DFT results

At the DFT-HSE06 level, In7CrV8O32 (C2/m) shows an energy of formation of -2.2 eV/atom.
According to DFT-r2SCAN, Ca3MoO6 (R-3) has a shear modulus of 52 GPa and a Young's modulus of 135 GPa.
At the DFT-HSE06 level, ordered BeGe₀.₅Si₀.₅N₂ (Pc, No. 7) shows an energy of formation of -1.0 eV/atom.
According to the study of adsorption in BEEF-vdW (on RPBE's structures), the (100) surface of Hf5FeSb2 (I4/mcm) has a spread of the adsorption energy of O over BEEF-vdW's ensemble of 0.33 eV.
At the r²SCAN+rVV10 level, BiTiO₃Br (C2/m, No. 12) shows a volume of 17 Å³/atom.
At the DFT-HSE06 level, AgZn2AlTe4 (I-42m) shows a computed band gap of 2.0 eV.
According to r²SCAN+rVV10, Ca₂GeO₄ (calcium orthogermanate) (Pbam, No. 55) has a density of 4.40 g/cm³, an energy above competing phases of 104 meV/atom and a cohesive energy of 5.59 eV/atom. As measured, Ca2GeO4 (α) has a density of 3.62 g/cm³.
At the r²SCAN+rVV10 level, Ba₂Sr₂As₂O (I4/mmm, No. 139) shows a shear modulus of 31 GPa and a Young's modulus of 77 GPa.